{"compound": "zircon-type ZrSiO4", "system": "pair made of yttrium substituting for zirconium and fluorine substituting for oxygen (Y_Zr–F_O), charge +1, spin 1/2, about C1 symmetry, nucleus: O with 1 Si at 1.67 Å, 1 Zr at 2.20 Å and 1 Y at 2.62 Å, with the most spin", "method": "r2SCAN on HSE06 geometries", "eQV_zz/h at the ¹⁷O nucleus [MHz]": -6.71, "net unpaired spin inside the atomic Voronoi polyhedron [electrons]": 0.437}
{"compound": "tetragonal SrTiO3", "space_group": "I4/mcm", "system": "pair made of fluorine substituting for oxygen and aluminum substituting for titanium (F_O–Al_Ti), charge +1, spin 1/2, on the O site with 4 Sr and 2 Ti at a mean 2.49 Å, about C1 symmetry, nucleus: O with 2 Ti at 1.93 to 1.99 Å and 2 Sr at 2.65 to 2.66 Å, 2.83 Å from the atom with the most spin", "method": "r2SCAN on HSE06 geometries", "remark": "some of the distortion may be the host's own", "eQV_zz/h at the ¹⁷O nucleus [MHz]": -1.10, "net unpaired spin inside the atomic Voronoi polyhedron [electrons]": 0.040}
{"compound": "monoclinic HfO2", "space_group": "P21/c", "system": "F on O's site next to S on O's site, charge 0, spin 1/2, on the O site with 3 Hf at a mean 2.08 Å and the O site with 3 Hf at a mean 2.08 Å, about C1 symmetry, nucleus: O with 4 Hf at 2.12 to 2.28 Å, 2.14 Å from the atom with the most spin", "method": "r2SCAN on HSE06 geometries", "remark": "this charge is never the stable one", "eQV_zz/h at the ¹⁷O nucleus [MHz]": -0.40, "net unpaired spin inside the atomic Voronoi polyhedron [electrons]": 0.078}
{"compound": "ordered Hf0.5Zr0.5O2", "space_group": "Pc", "system": "pair made of strontium substituting for hafnium and fluorine substituting for oxygen (Sr_Hf–F_O), polar orthorhombic phase, Hf and Zr in alternate (001) planes, charge 0, spin 1/2, on the O site with 2 Hf and 1 Zr at a mean 2.11 Å, about C1 symmetry, nucleus: O with 2 Hf at 2.12 to 2.19 Å, 1 O at 2.26 Å and 1 Zr at 2.26 Å, with the most spin", "method": "r2SCAN on HSE06 geometries", "remark": "this charge is never the stable one; the defect's images may have set the spin's place", "eQV_zz/h at the ¹⁷O nucleus [MHz]": -6.97, "net unpaired spin inside the atomic Voronoi polyhedron [electrons]": 0.483}
{"compound": "MgO", "space_group": "Fm-3m", "system": "F on O's site next to a vacancy of Mg, charge +2, spin 3/2, about C2v symmetry, nucleus: O with 5 Mg at 2.14 to 2.25 Å, with the most spin, mean of 2 alike", "method": "r2SCAN on HSE06 geometries", "remark": "HSE06, which gave the structure, may spread the hole too far", "eQV_zz/h at the ¹⁷O nucleus [MHz]": -10.8, "net unpaired spin inside the atomic Voronoi polyhedron [electrons]": 0.607}
{"compound": "bixbyite In2O3", "space_group": "Ia-3", "system": "pair made of an indium vacancy and nitrogen substituting for oxygen (V_In–N_O), charge 0, spin 1, on the In site with 6 O at a mean 2.19 Å, about C1 symmetry, nucleus: O with 4 In at 2.17 to 2.22 Å, 2.91 Å from the atom with the most spin", "method": "DD-PBE0 on HSE06 geometries", "remark": "the sign means little, as η is near 1", "eQV_zz/h at the ¹⁷O nucleus [MHz]": -0.94}
{"compound": "rutile TiO2", "space_group": "P42/mnm", "system": "Tc on Ti's site, charge +2, spin 1/2, about C2 symmetry, nucleus: O with 3 Ti at 1.90 to 2.04 Å, 3.57 Å from the atom with the most spin, mean of 2 alike", "method": "PBEsol on HSE06 geometries", "remark": "the sign means little, as η is near 1", "eQV_zz/h at the ¹⁷O nucleus [MHz]": -1.23}
{"compound": "alpha-Al2O3", "system": "manganese substituting for aluminum (Mn_Al), charge 0, spin 2, about C1 symmetry, nucleus: O with 3 Al at 1.83 to 1.95 Å and 1 Mn at 1.97 Å, 1.97 Å from the atom with the most spin", "method": "r2SCAN on HSE06 geometries", "eQV_zz/h at the ¹⁷O nucleus [MHz]": 2.12, "net unpaired spin inside the atomic Voronoi polyhedron [electrons]": 0.081}
{"compound": "β-Ga2O3", "system": "pair made of silicon substituting for gallium and lithium substituting for gallium (Si_Ga–Li_Ga), charge +1, spin 1, on the Ga site with 4 O at a mean 1.84 Å and the Ga site with 4 O at a mean 1.84 Å, about C1 symmetry, nucleus: O with 1 Li at 1.97 Å and 2 Ga at 2.00 to 2.03 Å, with the most spin", "method": "r2SCAN on HSE06 geometries", "eQV_zz/h at the ¹⁷O nucleus [MHz]": -13.7, "net unpaired spin inside the atomic Voronoi polyhedron [electrons]": 0.874}
{"compound": "monoclinic ZrO2", "space_group": "P21/c", "system": "Rh on Zr's site, charge +2, spin 3/2, about C1 symmetry, nucleus: O with 3 Zr at 2.06 to 2.14 Å, 5.25 Å from the atom with the most spin", "method": "r2SCAN on HSE06 geometries", "remark": "a lower, rearranged state exists; the sign means little, as η is near 1", "eQV_zz/h at the ¹⁷O nucleus [MHz]": -0.63}
{"compound": "hafnon (HfSiO4)", "system": "copper substituting for hafnium (Cu_Hf), charge +1, spin 2, about C1 symmetry, nucleus: O with 1 Si at 1.64 Å, 1 Cu at 1.93 Å and 1 Hf at 2.16 Å, 1.93 Å from the atom with the most spin", "method": "r2SCAN on HSE06 geometries", "remark": "a lower, rearranged state exists", "eQV_zz/h at the ¹⁷O nucleus [MHz]": 5.94, "net unpaired spin inside the atomic Voronoi polyhedron [electrons]": 0.281}
{"compound": "ZnO", "system": "pair made of an oxygen vacancy and sodium substituting for zinc (V_O–Na_Zn), charge 0, spin 1/2, about Cs symmetry, nucleus: O with 4 Zn at 1.94 to 1.99 Å, 1.94 Å from the atom with the most spin, mean of 2 alike", "method": "r2SCAN on HSE06 geometries", "remark": "this charge is never the stable one", "eQV_zz/h at the ¹⁷O nucleus [MHz]": -0.83, "net unpaired spin inside the atomic Voronoi polyhedron [electrons]": 0.028}